Sr2ZnN2 (001)/Ba2CaWO6 (110) interface by r²SCAN+rVV10 => work of separation 1.14 J/m², shortest distance across 1.90 Å, interface dipole -1.71 eV
CsPbF3 (100)/Te (10-10) interface by r²SCAN+rVV10 => work of separation 0.20 J/m², shortest distance across 2.80 Å, interface dipole -0.67 eV
Ba2ZnSb2 (010)/SrGd2O4 (001) interface by r²SCAN+rVV10 => work of separation 0.80 J/m², shortest distance across 2.57 Å, interface dipole 0.34 eV
TbAs (100)/RuSi (100) interface by r²SCAN+rVV10 (remark: this method failed a lab check: work of separation) => work of separation 1.99 J/m²
Si(111)/NiSi(101) heterointerface with P atoms occupying Si sites, 2D concentration of 1.95×10¹⁴ atoms per cm² by r2SCAN (remark: an idealized interface; this method failed its lab check) => segregation energy (from the interior of Si) -1.28 eV, segregation energy (from the interior of NiSi) -1.06 eV, partition energy (inside NiSi less inside Si) -0.22 eV, shift of the electron barrier (doped less clean) 0.02 eV
ThRh3 (111)/Nb2O5 (100) by r²SCAN+rVV10 with HSE06 band edges (remark: this method failed a lab check: a barrier's change between two metals on one substrate) => electron barrier 0.45 eV, hole barrier 3.66 eV
HfSi2/ZnTe (001) stack by r²SCAN with HSE06 band edges (remark: this method failed a lab check: a barrier's change between two contacts on one III–V crystal; this method failed a lab check: a barrier's change between two nitrides or other such compounds on Si or Ge) => electron barrier 1.14 eV, hole barrier 0.82 eV
monolayer WTe2 stacked on monolayer SnS by HSE06 with r²SCAN's spin-orbit shift => computed lower sheet's gap 2.126 eV, computed upper sheet's gap 1.139 eV